Calculated properties

| compound | space group | system | theory | remark | formation energy [eV] |
|---|---|---|---|---|---|
| cubic intermetallic Li2AgSn | Fm-3m, cubic | neutral Li-on-Sn antisite, 32-atom host supercell, chemical potentials taken from the elemental phases | PBEsol+D3(BJ) | doubtful: it includes the strain energy of another functional's geometry | 0.79 |
| cubic intermetallic PtCuNi | F-43m, cubic | neutral Pt vacancy, 24-atom host supercell, chemical potentials taken from the elemental phases | DFT-PBEsol | - | -0.30 |